When the reaction O-H* + Mo(PhEt)2 → O-Mo(PhEt)(PhEt·H)* (Mo(PhEt)2 = bis(ethylbenzene)molybdenum) at a full inhibitor layer of acetic acid (bound by AcOH + OH* → C2H3O2* + H2O; 3.4 per nm²), less one molecule per cell, on OH-terminated amorphous SiO2 (4.1 OH nm⁻²) (1.45 nm² surface unit cell, gas-phase pressure of 10 Pa) is calculated with transition-state theory on optB88-vdW//r2SCAN+rVV10 (remark: not checked against measurements; a structure isn't fully relaxed; an unconfirmed saddle; one patch of a glass that a learned potential made; the product can fall back, so it assumes a further step that takes 1 s; the slab has a lower form; with estimated vibrations), the lg(r_net / s⁻¹) per site, competing pathways excluded, T = 150 °C is -19.4, the lg(r_net / s⁻¹) per site, competing pathways excluded, T = 250 °C is -18.7 and the lg(r_net / s⁻¹) per site, competing pathways excluded, T = 350 °C is -18.2.